{"formula": "AgGaSSe", "sg": "I212121", "xc": "DFT (r2SCAN)", "remark": "doubtful", "Tr(κL)/3 at 300 K [W/m·K]": 0.760, "mean κ_lat of the monoisotopic crystal at T = 300 K [W/m·K]": 0.764}
{"formula": "TiAg3", "sg": "P63/mmc", "xc": "SevenNet-l3i5 (machine-learned potential)", "incompressibility [GPa]": 104}